Calculated properties

At the GFN1-xTB (tight binding) level, In$_3$AlN$_4$ (#215) shows a volume of 16.0 Å³/atom.